amorphous InGaZnO4 of low density (4.75 g/cm³), O atom (neighbours Ga at 1.84 Å (which has 4 O), Zn at 1.89 Å (3 O), In at 2.09 Å (4 O); 2.82 Å from the defect) at an O vacancy (charge +2; the missing O was bonded to 1 In, 1 Ga and 1 Zn; nearest metals In at 2.3 Å, Zn at 2.4 Å, Ga at 2.7 Å, Zn at 2.9 Å and Zn at 3.5 Å) by LAK with a full core hole on r2SCAN geometries (remark: such values missed their lab check; a learned potential made the glass; includes a lasting rearrangement of the glass) -> O K-edge absorption onset shift relative to the same atom without the defect 0.19 eV, shift of the intensity-weighted mean energy of the O K-edge absorption vs. the same atom with the defect absent -0.06 eV